{"compound": "gaseous propionic acid (EtCOOH)", "system": "O atom (bonded to C), single molecule in vacuum", "method": "HSE06 ΔSCF on r2SCAN+rVV10 geometries", "O 1s ionization potential (IP, relative to vacuum, aligned to one experimental line) [eV]": 538.06, "oxygen 1s core-electron binding energy shift (ΔCEBE) from O bonded to 2 H in gaseous H₂O [eV]": -1.84}
{"compound": "the gas-phase reaction WO(NEtMe)4 → WO(NEtMe)3 + NEtMe", "method": "a collision-limit estimate on PBE0-D3(BJ)", "remark": "not checked against measurements", "upper limit of log10 k∞ (k∞ in s⁻¹) at 200 °C": -2.3, "upper limit of log10 k∞ (k∞ in s⁻¹) at 300 °C": 2.0, "upper limit of log10 k∞ (k∞ in s⁻¹) at 400 °C": 5.0}
{"compound": "gaseous BCl2(OMe)", "system": "name: dichloro(methoxy)borane", "method": "ωB97X-D3(BJ)", "ZPVE [eV]": 1.362, "lowest normal-mode frequency (harmonic) [cm^-1]": 100, "harmonic wavenumber of the highest-frequency mode [cm^-1]": 3180}
{"compound": "gaseous [Li(OtBu)]2", "method": "PBE0-D3(BJ)", "permanent dipole moment [D]": 0.14, "ε_HOMO [eV]": -6.25, "calculated E_LUMO − E_HOMO [eV]": 5.66, "zero-point energy (ZPE) [kJ/mol]": 664.6, "S⦵(298 K) [J/(mol K)]": 533, "calculated harmonic wavenumber of the strongest IR absorption band [cm^-1]": 1253}
{"compound": "clean a-HfO₂", "system": "reaction Hf(acac)4* + 4 H* (on O) → Hf vacancy holding 4 H + Hf(acac)4(g) at a top Hf atom (originally bonded to 5 O), periodic surface cell, 1.19 nm² in area", "method": "RPBE//r2SCAN+rVV10", "remark": "not checked against measurements; a state may be metastable; crowded by its periodic images; one patch of a glass that a learned potential made", "desorption energy (E_des) of the etch product [eV]": -0.99}
{"compound": "reaction Rh(Me-amd)(CO)* → Rh(CO)* + Me-amd* on Al/Rh-terminated RhAl(110)", "system": "Me-amd: N,N'-dimethylacetamidinate", "method": "RPBE//rev-vdW-DF2", "energy barrier for the surface reaction from the adsorbed initial state [eV]": 0.21}
{"compound": "zinc-blende BP", "space_group": "F-43m", "system": "F on P's site, charge +1, 1 unpaired electron, F relaxed off the site, no free-carrier scattering, 1e20 defects/cm³", "method": "PBEsol (partly with r2SCAN force constants) + T-matrix and Boltzmann transport", "remark": "the same calculation in r2SCAN missed its lab check on dopants that give free carriers; leaves out scattering by the defect's spin or reorientation; from a small supercell, whose images affect the defect strongly", "⟨τ_ph-def⁻¹⟩ at 1.5 THz (mass difference only) [ns⁻¹]": 0.0056, "⟨τ_ph-def⁻¹⟩ at 2 THz (mass difference only) [ns⁻¹]": 0.018, "⟨τ_ph-def⁻¹⟩ at 3 THz (mass difference only) [ns⁻¹]": 0.093, "⟨τ_ph-def⁻¹⟩ at 4 THz (mass difference only) [ns⁻¹]": 0.31, "⟨τ_ph-def⁻¹⟩ at 6 THz (mass difference only) [ns⁻¹]": 2.2, "⟨τ_ph-def⁻¹⟩ at 8 THz (mass difference only) [ns⁻¹]": 10}
{"compound": "gas-phase ligand-exchange reaction MoF₆ + Al(CH₃)₂Cl → MoClF₅ + Al(CH₃)₂F", "method": "PW6B95-D3(BJ)//ωB97X-D3(BJ)", "remark": "not checked against measurements", "enthalpy of the singlet transition state for step 1 of 2 relative to the separated reactants at 298 K [kJ/mol]": -11.3}
{"compound": "alpha-quartz GeO2", "space_group": "P3121", "system": "interstitial Mo, with the pure elements as reservoirs", "method": "rev-vdW-DF2 with HSE06 band edges", "remark": "a lower state may be missing; an unsure finite-size correction; not checked against measurements", "energy of defect formation with the Fermi level at the gap centre [eV]": 0.21, "equilibrium charge state for a mid-gap Fermi level [e]": 2}
{"compound": "Zr₂Si (dizirconium silicide)", "space_group": "I4/mcm, tetragonal", "system": "(100)-oriented single crystal, current in the (100) plane at 90° to [001], completely diffuse boundary scattering at the surfaces", "method": "r2SCAN + a Boltzmann size-effect model", "remark": "not checked against measurements; its bulk resistivity comes from a calculation that missed its lab check", "resistivity at 295 K for a film thickness of 5 nm [μΩ·cm]": 55.8, "resistivity at 295 K for a film thickness of 10 nm [μΩ·cm]": 44.2, "resistivity at 295 K for a film thickness of 20 nm [μΩ·cm]": 37.8}
{"compound": "Rh", "space_group": "Fm-3m", "system": "free-standing 0.66 nm thick (111) film, 3 atomic layers, with 8 O atoms/nm² adsorbed in an ordered layer on the top face", "method": "RPBE on rescaled r2SCAN geometries", "remark": "functionals differ widely on its moments", "maximum atomic magnetic moment [μ_B]": 0.24, "minimum local magnetic moment (negative if antiparallel to the largest) [μ_B]": 0.00, "net magnetic moment per 7-atom cell (sum of atomic moments) [μ_B]": 0.61}
{"compound": "AlN (aluminum nitride)", "space_group": "F4̄3m, cubic", "system": "four-layer hexagonal inclusion on (111), two-interface total", "method": "HSE06 on r2SCAN geometries", "remark": "not checked against measurements", "fault energy per unit area [mJ/m²]": -363}